- Ga2AlPAs2 in I-4m2, #119, +1.6% biaxial strain in the (001) plane, other dimensions held: PET-OMAD-S (machine-learned potential) E(ε) − E(0) 5.187 meV atom⁻¹, half-trace of the in-plane stress tensor (compression negative) 2.302 GPa
- In2Ga2S3Se in R3m, #160, +1% biaxial strain in the (0001) plane: rVV10 E(ε) − E(0) 1.443 meV atom⁻¹, half-trace of the in-plane stress tensor (compression negative) 0.879 GPa
- stannite Cu2CdSiTe4, +1.5% biaxial strain in the (001) plane: DFT-r2SCAN E(ε) − E(0) 2.485 meV atom⁻¹, half-trace of the in-plane stress tensor (compression negative) 0.931 GPa
- Mg2Pb3S3Se2 in R-3m, #166, +1% biaxial strain in the (10-10) plane: DFT-PBEsol E(ε) − E(0) 1.475 meV atom⁻¹, half-trace of the in-plane stress tensor (compression negative) 0.998 GPa
- Mg2SSe in P-4m2, #115, +0.5% biaxial strain in the (100) plane: DFT-PBEsol E(ε) − E(0) 0.298 meV atom⁻¹, half-trace of the in-plane stress tensor (compression negative) 0.414 GPa
- barium zirconium oxide (BaZrO3) in I4/mcm, #140, -1.5% biaxial strain in the (001) plane: DFT-PBEsol E(ε) − E(0) 6.302 meV atom⁻¹, half-trace of the in-plane stress tensor (compression negative) -4.686 GPa
- Ag3AsO4 in P-43n, +2% biaxial strain in the (001) plane: PET-OMAD-S (machine-learned potential) E(ε) − E(0) 2.732 meV atom⁻¹, half-trace of the in-plane stress tensor (compression negative) 1.527 GPa
- francium barium strontium fluoride (Fr2BaSrF6) in Fm-3m, #225, +2% biaxial strain in the (111) plane: r2SCAN+D3(BJ) E(ε) − E(0) 2.741 meV atom⁻¹, half-trace of the in-plane stress tensor (compression negative) 0.952 GPa
- HgZnCdSe3 in Cc, -1% uniaxial strain along [010]: Stillinger-Weber (force field) E(ε) − E(0) 0.531 meV atom⁻¹, uniaxial stress σ (positive in tension) -0.653 GPa
- Al2In2PAsSb2 in Fmm2, #42, -2% uniaxial strain along [100]: DFT-r2SCAN E(ε) − E(0) 3.141 meV atom⁻¹, uniaxial stress σ (positive in tension) -1.817 GPa
- Zr-Sc-Ru-Pd compound Zr3Sc3Ru2Pd4 in I4/mmm, #139, +1.6% biaxial strain in the (110) plane: SevenNet-l3i5 (machine-learned potential) E(ε) − E(0) 2.455 meV atom⁻¹, half-trace of the in-plane stress tensor (compression negative) 1.435 GPa
- Cs2PtCl2Br2 in Pmm2, #25, -3% biaxial strain in the (001) plane, other dimensions held: DFT-PBEsol E(ε) − E(0) 6.464 meV atom⁻¹, half-trace of the in-plane stress tensor (compression negative) -0.985 GPa
- tin silicide (Sn3Si7) in I-4m2, #119, +1.5% uniaxial strain along [110]: DFT-HSE06 E(ε) − E(0) 1.612 meV atom⁻¹, uniaxial stress σ (positive in tension) 1.475 GPa
- Al5C3N in P63mc, +2% biaxial strain in the (0001) plane, other dimensions held: DFT-PBEsol E(ε) − E(0) 12.15 meV atom⁻¹, half-trace of the in-plane stress tensor (compression negative) 8.212 GPa
- MgCd4Te5 in R3m, +2.25% uniaxial strain along [1-100]: DFT-r2SCAN E(ε) − E(0) 2.194 meV atom⁻¹, uniaxial stress σ (positive in tension) 0.907 GPa
- CdMg4O5 in I-4m2, +4.5% shear strain between [001] and [100]: DFT (LDA) E(ε) − E(0) 4.601 meV atom⁻¹, shear stress 2.640 GPa